crystal	space group	case	theory	result
Re₈Ge	I4/mmm, tetragonal	-	r2SCAN meta-GGA	volume 15 Å³ per atom
CdBe₂S₂Se	R3m, rhombohedral	-	DFT (PBEsol)	calculated smallest direct gap 1.030 eV
UCoP₂	P4/nmm, tetragonal	+1% uniaxial strain along [001]	DFT (PBEsol)	mean transverse strain -0.319 %
ordered Ga₀.₅Al₀.₅P₀.₅Sb₀.₅	Pmc2₁, orthorhombic	on the lattice of GaAlAsSb	HSE06 hybrid DFT	calculated smallest direct gap 0.796 eV